At the rev-vdW-DF2//r2SCAN+rVV10 level, the removal of one surface atom as Nb(g) on clean Nb(110) surface after uptake of 4.3 O atoms/nm² (A = 0.92 nm² per surface cell) (remark: not checked against measurements; an upper bound) shows a lowest removal energy found among the sites, with any ligands supplied by the surface of 7.99 eV. According to RPBE//r2SCAN+rVV10, the removal of one surface atom as NF3(g) on ZrN(100), starting from the clean surface, with 4.8 N per nm² each exchanged for 3 F (A = 0.84 nm² per surface cell) (remark: not checked against measurements; a rebuilt layer, which a real surface needn't reach; an upper bound; its electronic state is in doubt; r2SCAN+rVV10's magnetism here may be an artefact) has a lowest removal energy found among the sites, with any ligands supplied by the surface of 15.72 eV. At the r2SCAN+rVV10 level, the removal of one surface atom as GeCl4(g) on initially bare Ge(100), with buckled dimers (p(2×2)), after adsorbing 9.4 Cl per nm² (1.28 nm² cell) (remark: not checked against measurements; a rebuilt layer, which a real surface needn't reach; an upper bound) shows a lowest removal energy found among the sites, with any ligands supplied by the surface of 1.49 eV. At the HSE06//r2SCAN+rVV10 level, the removal of one surface atom as SiCl3(g) on H-capped Si0.5Ge0.5(100)-(2×1) (one H per dimer atom) after uptake of 2.4 HCl per nm² (A = 1.23 nm² per surface cell) (remark: not checked against measurements; a rebuilt layer, which a real surface needn't reach; an upper bound; one random arrangement of the alloy) shows a lowest removal energy found among the sites, with any ligands supplied by the surface of 2.66 eV. According to RPBE//r2SCAN+rVV10, the removal of one surface atom as SiI2(g) on originally adsorbate-free Si(111) in the (2×2) adatom/rest-atom reconstruction, with 2.6 I nm⁻² added by adsorption (A = 1.53 nm² per surface cell) (remark: not checked against measurements; a rebuilt layer, which a real surface needn't reach; an upper bound) has a lowest removal energy found among the sites, with any ligands supplied by the surface of 3.75 eV. According to r2SCAN+rVV10, the removal of one surface atom as HfBr4(g) on rearranged form of bare monoclinic HfO2(001), after adsorbing 11.4 HBr per nm² (1.05 nm² cell) (remark: not checked against measurements; a rebuilt layer, which a real surface needn't reach; an upper bound) has a lowest removal energy found among the sites, with any ligands supplied by the surface of 2.50 eV. According to rev-vdW-DF2//r2SCAN+rVV10, the removal of one surface atom as Ag(g) on clean Ag(111) surface after uptake of 3.5 O atoms/nm² (A = 0.86 nm² per surface cell) (remark: not checked against measurements; an upper bound) has a lowest removal energy found among the sites, with any ligands supplied by the surface of 3.25 eV. At the HSE06//r2SCAN+rVV10 level, the removal of one surface atom as SiCl4(g) on initially adsorbate-free 4H-SiC(11-20) bearing 11.2 adsorbed HCl per nm² (A = 1.07 nm² per surface cell) (remark: not checked against measurements; a rebuilt layer, which a real surface needn't reach; an upper bound) shows a lowest removal energy found among the sites, with any ligands supplied by the surface of 1.78 eV. According to RPBE//r2SCAN+rVV10, the removal of one surface atom as CCl4(g) on initially bare diamond(100), with symmetric dimers (2×1), after adsorbing 7.9 HCl per nm² (A = 1.01 nm² per surface cell) (remark: not checked against measurements; an upper bound; r2SCAN+rVV10's magnetism here may be an artefact) has a lowest removal energy found among the sites, with any ligands supplied by the surface of 7.10 eV. At the RPBE//r2SCAN+rVV10 level, the removal of one surface atom as AuH(g) on initially bare Au(100), after adsorbing 3.0 H per nm² (1.34 nm² cell) (remark: not checked against measurements; an upper bound) shows a lowest removal energy found among the sites, with any ligands supplied by the surface of 1.70 eV.